{"compound": "Ge₂Si₅", "space_group": "I4̄m2, tetragonal", "system": "neutral Ge vacancy (site 1 of 2), calculated in a cell of 70 atoms", "method": "r2SCAN", "net spin moment of the cell [μB]": 0.000, "largest spin moment on one atom [μB]": 0.000}
{"compound": "Rb₂ReFCl₅", "space_group": "I4mm, tetragonal", "system": "neutral Re vacancy, calculated in a cell of 36 atoms", "method": "HLE17", "net spin moment of the cell [μB]": 5, "largest spin moment on one atom [μB]": 1.978}
{"compound": "Ga₇AlTeSe₇", "space_group": "P3m1, trigonal", "system": "neutral Ga vacancy (site 4 of 7), calculated in a cell of 48 atoms", "method": "r2SCAN+D4", "remark": "doubtful", "net spin moment of the cell [μB]": 0.125, "largest spin moment on one atom [μB]": 0.020}
{"compound": "Tl₂PtCl₅Br", "space_group": "I4mm, tetragonal", "system": "neutral H interstitial, calculated in a cell of 36 atoms", "method": "GAM", "net spin moment of the cell [μB]": 1, "largest spin moment on one atom [μB]": 0.469}
{"compound": "Ti3Co3Ge2Si", "space_group": "P-62m", "system": "Ru substituting for Co, 11.1% Ru", "method": "PBEsol", "remark": "doubtful", "net spin moment of the cell [μB]": 1.562}
{"compound": "Hg₃S₂F₂", "space_group": "I2₁3, cubic", "system": "neutral F self-interstitial, calculated in a cell of 28 atoms", "method": "r2SCAN+rVV10", "remark": "doubtful", "net spin moment of the cell [μB]": 1, "largest spin moment on one atom [μB]": 0.360}
{"compound": "KLa2TaO6", "space_group": "R3", "system": "Ti substituting for Ta, 1 in 4", "method": "TASK", "net spin moment of the cell [μB]": 1, "largest spin moment on one atom [μB]": 0.282}
{"compound": "germanium disulfide (GeS₂)", "space_group": "P4₂/nmc, tetragonal", "system": "Au replacing Ge, 1 in every 8 substituted", "method": "LDA", "remark": "doubtful: it relaxed to a cell whose proportions differ from the given one's by over 8%", "net spin moment of the cell [μB]": 0.010, "largest spin moment on one atom [μB]": 0.001}
{"compound": "rhombohedral Sb2Te3", "space_group": "R-3m", "system": "Mn substituting for Sb, 1 in 14", "method": "rVV10", "net spin moment of the cell [μB]": 4, "largest spin moment on one atom [μB]": 3.902}
{"compound": "scandium vanadate (ScVO₄)", "space_group": "P2/c, monoclinic", "system": "neutral antisite vanadium on the Sc sublattice, calculated in a cell of 48 atoms", "method": "r2SCAN", "net spin moment of the cell [μB]": 2, "largest spin moment on one atom [μB]": 1.381}
{"compound": "BaSrTe₂", "space_group": "R3m, rhombohedral", "system": "neutral Sr vacancy, calculated in a cell of 28 atoms", "method": "r2SCAN", "remark": "doubtful: the moment doesn't fit the electron count, so bands are partly filled on this k-mesh", "net spin moment of the cell [μB]": 1.623, "largest spin moment on one atom [μB]": 0.234}
{"compound": "Ti2MnTe6", "space_group": "P-3m1", "system": "neutral Mn interstitial, 36-atom cell", "method": "HSE06", "remark": "doubtful", "net spin moment of the cell [μB]": 16.15, "largest spin moment on one atom [μB]": 4.290}
{"compound": "BaCaZnTe₃", "space_group": "Cmcm, orthorhombic", "system": "neutral Zn vacancy, calculated in a cell of 36 atoms", "method": "GAM", "remark": "doubtful: the moment doesn't fit the electron count, so bands are partly filled on this k-mesh", "net spin moment of the cell [μB]": 1.068, "largest spin moment on one atom [μB]": 0.194}
{"compound": "SrZnO2", "space_group": "P3121", "system": "N substituting for O, 1 in 18", "method": "r2SCAN", "net spin moment of the cell [μB]": 1, "largest spin moment on one atom [μB]": 0.649}
{"compound": "CaPdSeO₆", "space_group": "P312, trigonal", "system": "neutral H interstitial, calculated in a cell of 27 atoms", "method": "MN15-L", "net spin moment of the cell [μB]": 1, "largest spin moment on one atom [μB]": 0.625}
{"compound": "n = 3 Ruddlesden–Popper Sr₄Ti₃O₁₀", "system": "Y replacing Sr (9-fold site), dopant: Y, 25%", "method": "r2SCAN+rVV10", "remark": "doubtful", "net spin moment of the cell [μB]": 0.360, "largest spin moment on one atom [μB]": 0.131}
{"compound": "awaruite (Ni₃Fe)", "system": "Mg replacing Ni, 1 in every 24 substituted", "method": "HSE06", "remark": "doubtful", "net spin moment of the cell [μB]": 46.73}
{"compound": "WMo₂S₃Se₃", "space_group": "P3m1, trigonal", "system": "Bi replacing Se (site 2 of 3), 1 in every 12 substituted", "method": "MGGAC", "remark": "doubtful", "net spin moment of the cell [μB]": 1.012}
{"compound": "BaVSnF₆", "space_group": "P1, triclinic", "system": "neutral Sn self-interstitial, calculated in a cell of 27 atoms", "method": "r2SCAN", "net spin moment of the cell [μB]": 9.001, "largest spin moment on one atom [μB]": 2.522}
{"compound": "MgZnS2", "space_group": "P-4m2", "system": "neutral Zn vacancy, under +1.5% of biaxial strain in the (001) plane, 32-atom cell", "method": "GAM", "net spin moment of the cell [μB]": 2, "largest spin moment on one atom [μB]": 0.251}
{"compound": "MgO", "space_group": "Fm-3m", "system": "Nb substituting for Mg, 6.25% Nb", "method": "MGGAC", "net spin moment of the cell [μB]": 3.001, "largest spin moment on one atom [μB]": 2.128}
{"compound": "LuSeO₃F", "space_group": "P2₁/m, monoclinic", "system": "Br replacing O (3-fold site), 1 in every 12 substituted", "method": "r2SCAN", "net spin moment of the cell [μB]": 1}
{"compound": "B-tantala", "system": "Mn replacing Ta, 1 in every 8 substituted", "method": "r2SCAN", "net spin moment of the cell [μB]": 2, "largest spin moment on one atom [μB]": 1.869}
{"compound": "Ti₃SiO₈", "space_group": "Cm, monoclinic", "system": "neutral Ti self-interstitial, calculated in a cell of 36 atoms", "method": "EV93", "net spin moment of the cell [μB]": 2.002, "largest spin moment on one atom [μB]": 1.027}